First-principles data

(10-1) BaLa5Sb6 surface (C2/m) by r2SCAN -> surface energy γ 0.49 J m⁻²
(310) antiperovskite PtCu3N surface by r2SCAN -> surface energy γ 1.58 J m⁻²